First-principles data

Within r2SCAN+SOC, the (001) facet of orthorhombic SnGe<sub>2</sub> (Cmcm, orthorhombic) (10.3 Å layer with hydrogen surface passivation) is found to have an electronic density of states near the Fermi level (within about 0.2 eV) of 0.041 states/eV per atom.
The (101) surface of Ti5RhSb2 (I4/mcm) (9.2 Å film) was studied in PBEsol, where its electronic density of states near the Fermi level (within about 0.2 eV) equals 1.337 states/eV per atom.